First-principles data

At the r2SCAN meta-GGA level, Al₄SiO₈(201̄) (C2/m, monoclinic) shows a surface energy per unit area of 1.19 J/m².
According to r2SCAN meta-GGA, LaTaC₂(203) (Pnma, orthorhombic) (remark: perhaps lowered by a distortion) has a surface energy per unit area of 1.43 J/m².
At the r2SCAN meta-GGA level, CuGa4As3S2 (I-4m2) shows a hydrogenic donor ionization energy ED of 6.4 meV, an aB* of a hydrogen-like donor of 87.3 Å and a static relative permittivity εr screening a point charge of 13.0.
At the r2SCAN meta-GGA level, Rb4NaLi3O4 (P-42m) shows an average volume per atom of 16.1 A^3/atom.
According to the RPA on the rivals' mixture (on r²SCAN's orbitals), ScHf₂TaC₄ (P4/mmm, tetragonal) has a ΔE_RPA relative to the competing phase mixture of 67 meV atom⁻¹.
At the r²SCAN+rVV10 level, K₈Hg₂In₅VTe₁₆ (I4̄m2, tetragonal) shows a magnetic moment per atom of 0.00 μ_B/atom.
According to r²SCAN+rVV10, Ba₂Zn₃Ga₅ (P4̄m2, tetragonal) has a density ρ of 6.28 g cm⁻³, an energy relative to competing phases of 34 meV atom⁻¹, an atomisation energy per atom of 2.88 eV/atom and a total density of states (TDOS) at EF of 0.39 per eV per atom.
At the DFT (PBEsol) level, RbTi₅O₄Te₂ (P4/mmm, tetragonal) shows a magnetic moment per atom of 0.00 μ_B/atom.
According to r2SCAN meta-GGA, magnesium selenide (Cmcm, orthorhombic) has a hydrogenic donor ionization energy ED of 25.1 meV, an aB* of a hydrogen-like donor of 19.2 Å and a static relative permittivity εr screening a point charge of 14.7.
According to r2SCAN meta-GGA, K₆Pt₂(HSO₃)(HSeO₃)(SO₃)₂Cl₄ (P1, triclinic) has an average volume per atom of 18.8 A^3/atom.
At the r2SCAN meta-GGA level, Au₂SiO₃(101̄) (C2/c, monoclinic) shows a surface energy per unit area of 0.80 J/m².
At the r2SCAN meta-GGA level, TiW2Sn (P4/nmm) shows an E_f of -0.01 eV/atom.